Simulation summary

amorphous InGaZnO4 of low density (4.75 g/cm³), O atom (bonded to 2 In and 1 Zn; 3.53 Å from the defect) at interstitial H (charge -1; as a hydroxyl; nearest metals Ga at 2.5 Å, Zn at 2.5 Å, Ga at 2.9 Å, Zn at 2.9 Å and Zn at 3.2 Å) by HSE06 on r2SCAN geometries (remark: such values missed their lab check; a learned potential made the glass; metals trap two of the electrons, and in HSE06 such forms are almost never as stable as charge +1; includes a lasting rearrangement of the glass) => quadrupole coupling C_Q of ¹⁷O 5.53 MHz
clean (110)-oriented NiAl surface, C atom (bonded to 2 H, C and Al; one of 2 alike) of intact adsorbed AlEt3, coverage 1.08 × 10¹⁴ cm⁻² by PBEsol ΔSCF on r2SCAN+rVV10 geometries (remark: its lab check passed, but had no case like this) => core-level C 1s binding energy (from the Fermi level, calibrated to one measured line) 283.05 eV
substitutional Si at the Ru site 4.2 Å below the Al/Ru-terminated RuAl(110) surface by rev-vdW-DF2 => height of Si above the clean surface's top atoms -4.03 Å, displacement of Si from the lattice site 0.19 Å, distance from Si to the nearest Al 2.63 Å, distance from Si to the nearest Ru 2.68 Å, Bader charge of Si -0.71 e, largest displacement of a host atom 0.20 Å
a-SiO2 (4.1 OH/nm²), H2O adsorbed on a full inhibitor layer of ethanol (bound by EtOH + OH* → C2H5O* + H2O; 3.4 per nm²), 10 Pa gas pressure, 1.45 nm² cell by transition-state theory on HSE06-D3(BJ)//r2SCAN+rVV10 (remark: r2SCAN+rVV10 missed its lab check on layers' densities and losses; one patch of a glass that a learned potential made; the slab has a lower form) => log10 of the equilibrium fractional coverage by the intact molecule, ignoring reactions (250 °C) -7.7
aqueous conversion of [MoO2(C6H5O2)(OH)(H2O)] (distorted octahedral, singlet, ligand bound by 1 phenolic O and 1 phenolic OH, protonated at coordinated phenolic O) to [MoO2(C6H5O2)(OH)(H2O)2] (octahedral, singlet, ligand bound by 1 phenolic O, protonated at phenolic O), balanced by liquid water; ligand, in any protonation state: catecholate by r2SCAN-D4/SMD//B3LYP-D4 with no outer waters (remark: not checked against measurements) => standard Gibbs energy change at 25 °C 15.7 kJ/mol
adsorbate-free Si(100) with buckled Si-Si dimers in a p(2×2) arrangement, Si atom (in H2ISi; bonded to 2 H and I, and to Si of the surface) of reacted SiH2I2 (split into H2ISi (on Si) and I (on Si)), coverage 0.85 × 10¹⁴ cm⁻² by r2SCAN on r2SCAN+rVV10 geometries (remark: other products may be lower; less sure, as electrons probably drifted into a level that the hole pulls down) => Bader charge of Si (with the core hole, counting its charge) 0.51 e, adsorbate's gain of Bader electrons with the core hole (which overstates the charge transfer) 0.71
wurtzite Al0.67Sc0.33N with B on 16.7% of the cation sites, (0001) film at +1% biaxial strain, one quasi-random Al24Sc16B8N48 cell, single domain by r2SCAN+rVV10 => clamped-ion piezoelectric constant e33 -0.40 C/m², internal-strain part of the piezoelectric constant e33 3.07 C/m², clamped-ion elastic constant C33 385 GPa
clean (110) surface of tungsten, tetrakis(dimethylamido)zirconium adsorbed, 1.13 nm² supercell by rev-vdW-DF2//r2SCAN+rVV10 (remark: this method missed its lab check on desorption) => molecular adsorption energy (negative if bound) -3.57 eV
gas-phase reaction GeH3(NHMe) → GeH4 + HN=CH2 by r2SCAN-D4//PBE0-D3(BJ) (remark: not checked against measurements) => activation enthalpy at 298 K (one step) 326.0 kJ/mol
Ga-P bond breaking by OH⁻(aq) in GaP modeled as a Ga(OH)2(H2O)-PH2 cluster, 4 extra explicit H2O, [etchant] = 1 M, hydrolysis pathway by ωB97M-V/SMD//B3LYP-D4 (remark: this method missed its lab check; the change with temperature is unreliable; the vibrations don't confirm a saddle; the metal has fewer neighbors than in many solids, so may react far more easily than its film; the metal may hold too few waters; ωB97M-V's barriers on metals are below measured ones) => Gibbs energy barrier at 80 °C (largest rise from the reactants or any minimum reached first) 90.3 kJ/mol, log10 of the Eyring rate per bond in s⁻¹ (80 °C, 1 mol/L of etchant) -0.5
aqueous conversion of [Ru(C3H10N2)(H2O)4]³⁺ (octahedral, doublet, ligand bound by 2 amine N) to [Ru(C3H11N2)(OH)(H2O)4]³⁺ (octahedral, doublet, ligand bound by 1 amine N, protonated at amine N), balanced by liquid water; ligand, in any protonation state: 1,3-diaminopropane by r2SCAN-D4/SMD//B3LYP-D4 with no outer waters (remark: not checked against measurements) => standard Gibbs energy change at 25 °C 24.1 kJ/mol
the aqueous equilibrium [Mn(OH)2(H2O)3] ⇌ [Mn(OH)3(H2O)]⁻ + H2O + H⁺ by ωB97M-V/C-PCM//B3LYP-D4 with no outer waters and a literature proton hydration energy (remark: the same calculation in ωB97M-V/SMD missed its lab check) => pKa at 25 °C 13.3
a-HfO2 (6.7 OH/nm²), surface Hf atom (bonded to 6 O, and to O of the adsorbate; 3.2 Å below the adsorbate-free surface's top heavy atom) beside intact adsorbed iPrOH, coverage 0.84 × 10¹⁴ cm⁻² by PBEsol ΔSCF on r2SCAN+rVV10 geometries (remark: its lab check passed, but had no case like this; one small patch, and a learned potential made the glass; less sure for a transition metal in a compound) => core-level Hf 4f7/2 binding-energy shift (relative to the substrate's own line) 0.25 eV
single Mg atom on freestanding h-BN monolayer with a 21.8° tilt grain boundary of pentagon-heptagon (5-7) pairs containing B-B bonds, adsorbed state reached from the upper face, periodic substrate layer of 96 atoms by r2SCAN+rVV10 (remark: the cell has a second, opposite boundary) => highest filled level relative to the vacuum (on the atom's side) -4.54 eV, lowest empty level relative to the vacuum (on the atom's side) -2.38 eV
clean (0001) surface of ruthenium, reaction C6H15O3Si* + H2 → Si(nPr)(OMe)3 + H* at a full inhibitor layer of trimethoxy(propyl)silane (bound by Si(nPr)(OMe)3 → SiC6H15O3* + ½ H2; 1.9 per nm²), 10 Pa gas pressure, 1.57 nm² cell by transition-state theory on optB88-vdW//r2SCAN+rVV10 (remark: r2SCAN+rVV10 missed its lab check on layers' densities and losses; a barrierless path may exist; a higher saddle may lie on the way; the adsorbed molecule has a nearly broken bond; the reference surface relaxed to a lower form) => log10 of the rate constant of the reaction from the adsorbed state in s⁻¹ (250 °C) 12.7
the reaction RhH(PF3)3* → Rh(PF3)3* + H* on Si-terminated MnP-type RhSi(011) (axes b < a < c) by rev-vdW-DF2 (remark: this method missed its lab check) => activation barrier from the adsorbed reactant 0.02 eV
amorphous indium gallium zinc oxide with an atomic ratio of In:Ga:Zn = 2:1:1, Ga atom (bonded to 4 O at 1.85 to 1.89 Å), melt-quench model no. 3, without defects by LAK on r2SCAN geometries (remark: such values missed their lab check; a learned potential made the glass) => quadrupole coupling C_Q of ⁷¹Ga -8.5 MHz
amorphous In-Ga-O (In:Ga = 2:1) by DFT-HSE06 (remark: a learned potential made the glass) => share of the highest filled state on In 4 %, share of the highest filled state on Ga 1 %, share of the highest filled state on O 94 %
gas-phase dissociation AlCl(SMe) → Al(SMe) + Cl by r2SCAN-D4//ωB97X-D3(BJ) (remark: not checked against measurements) => bond dissociation energy at 0 K 3.66 eV
amorphous indium gallium zinc oxide with an atomic ratio of In:Ga:Zn = 10:1:1, O atom (bonded to 2 In and 1 Ga; 2.94 Å from the defect) at interstitial H (charge +1; as a hydroxyl; nearest metals Ga at 2.4 Å, In at 2.6 Å, In at 2.9 Å, In at 3.1 Å and In at 3.3 Å) by HSE06 on r2SCAN geometries (remark: such values missed their lab check; a learned potential made the glass; includes a lasting rearrangement of the glass) => quadrupole coupling C_Q of ¹⁷O 5.04 MHz
amorphous indium gallium zinc oxide with an atomic ratio of In:Ga:Zn = 2:3:1, O atom (bonded to 1 In and 2 Ga; 1.64 Å from the defect) at interstitial H (charge -1; as a hydroxyl; nearest metals Ga at 2.5 Å, In at 2.5 Å, Ga at 2.6 Å, Ga at 3.0 Å and Ga at 3.0 Å) by HSE06 on r2SCAN geometries (remark: such values missed their lab check; a learned potential made the glass; it may ionize in a larger cell; metals trap two of the electrons, and in HSE06 such forms are almost never as stable as charge +1) => quadrupole coupling C_Q of ¹⁷O 3.87 MHz
gas-phase dissociation LaCl2(SMe) → LaCl(SMe) + Cl by CCSD(T)//ωB97X-D3(BJ) (remark: not checked against measurements) => bond dissociation energy at 0 K 5.32 eV
free-standing (100) film of 4 cation layers cut from body-centred tetragonal (P42/mnm) ZnO, clean slab, indexed to a 5.5 × 5.5 × 3.3 Å bulk cell by one-shot HSE06 on r2SCAN+rVV10 orbitals and geometries (remark: not checked against measurements; the k-mesh can miss a band edge) => ionisation energy (mean of both faces) 6.92 eV, electron affinity (mean of both faces) 4.16 eV, theoretical band gap (counting any surface states) 2.76 eV
amorphous indium gallium zinc oxide with an atomic ratio of In:Ga:Zn = 1:4:1, Ga atom (bonded to 4 O; 3.67 Å from the defect) at an O vacancy (charge +2; the missing O was bonded to 1 In and 2 Ga; nearest metals Ga at 1.7 Å, Ga at 2.1 Å, In at 2.8 Å, Zn at 3.0 Å and Ga at 3.4 Å) by HSE06 on r2SCAN geometries (remark: such values missed their lab check; a learned potential made the glass) => quadrupole coupling C_Q of ⁷¹Ga -11.8 MHz
gas-phase reaction MoCp2 + HOSiH2OSiH2OH → MoH(OSiH2OSiH2OH)Cp2, second reactant: a molecular model of a pair of neighbouring silanols; surface modeled: silica by transition-state theory with Eckart tunneling on PW6B95-D3(BJ)//ωB97X-D3(BJ) (remark: not checked against measurements; a proton relay through the neighboring OH wasn't searched, and can be far lower; needs a change of spin, so may be far slower) => log10 of the rate constant in cm³ molecule⁻¹ s⁻¹ (100 °C, singlet path, high-pressure limit) -17.7, log10 of the rate constant in cm³ molecule⁻¹ s⁻¹ (200 °C, singlet path, high-pressure limit) -17.6, log10 of the rate constant in cm³ molecule⁻¹ s⁻¹ (300 °C, singlet path, high-pressure limit) -17.5, log10 of the rate constant in cm³ molecule⁻¹ s⁻¹ (400 °C, singlet path, high-pressure limit) -17.4
gas-phase dissociative electron attachment e⁻ + Sn(tBu)(NMe2)3 → Sn(NMe2)3⁻ + tBu by B2GP-PLYP-D3(BJ)//ωB97X-D3(BJ) (remark: not checked against measurements) => thermochemical threshold energy at 0 K 0.02 eV
Si0.5Ge0.5(100)-2×1 with 1 ML of H (one on every dimer atom), Cl atom (in Cl2Si; bonded to Si; one of 2 alike) of reacted SiCl2 (inserted into a surface Ge-Si bond), coverage 0.82 × 10¹⁴ cm⁻² by HSE06 ΔSCF on r2SCAN+rVV10 geometries (remark: its lab check passed, but had no case like this; one random arrangement of the alloy; other products may be lower) => core-level Cl 2p3/2 binding energy (from the vacuum level of the adsorbate-free surface, calibrated to one measured line) 204.06 eV
polar orthorhombic (Pca21) Hf0.5Zr0.5O2 with Si on 6.25% of the cation sites, clamped to the polar phase's (111) plane at 0% biaxial strain, in its own lowest orientation, one quasi-random Hf15Zr15Si2O64 cell by HSE06 on r2SCAN+rVV10 geometries (remark: not checked against measurements) => theoretical band gap (counting any defect levels) 5.62 eV
vapor-phase SiF2 insertion into a bond of HfCl4 producing Hf(SiClF2)Cl3 by ωB97M-V on a saddle from the learned potential OrbMol-v2 (remark: not checked against measurements; DFT didn't confirm this saddle) => transition-state electronic energy relative to the separated reactants (singlet path, step 2 of 2) -20.5 kJ/mol
amorphous In-Ga-Zn oxide (In:Ga:Zn = 5:1:6), O atom (bonded to 4 In; 3.28 Å from the defect) at an O vacancy (charge 0; the missing O was bonded to 4 In; nearest metals In at 1.5 Å, In at 2.1 Å, In at 2.2 Å, In at 2.6 Å and Zn at 3.7 Å) by LAK on r2SCAN geometries (remark: such values missed their lab check; a learned potential made the glass) => quadrupole coupling C_Q of ¹⁷O 1.53 MHz
aqueous Si–O hydrolysis (cluster: Si(OH)2F-OSi(OH)3, model for: SiO2, reagent: H2O, assisting species: HF), associative pathway, 3 additional explicit waters, etchant concentration 1 mol/L by PBE0-D3(BJ)/SMD//B3LYP-D4 (remark: this method missed its lab check; the change with temperature is unreliable) => log10 of the Eyring rate per bond in s⁻¹ (80 °C, 1 mol/L of etchant) -0.5
MoO2Br2 adsorbed on Mo(110) precovered with 7.1 CH3 per nm², 1.12 nm² cell by rev-vdW-DF2 => shortest bond from adsorbate Mo to surface Mo 2.40 Å, shortest bond from adsorbate Br to surface Mo 2.71 Å, shortest bond from adsorbate O to surface Mo 2.04 Å, longest Mo-Br bond length within the adsorbate 2.55 Å, longest Mo-O bond length within the adsorbate 2.48 Å